First-principles data

Within r²SCAN, tetragonal La2Ni4RhSb3 (space group P-4m2) is found to have a states at Fermi level with spin-orbit coupling of 0.94 per eV per atom. Within r²SCAN, hexagonal Zr4C2BiP (space group P-6m2) is found to have a states at Fermi level with spin-orbit coupling of 0.46 per eV per atom.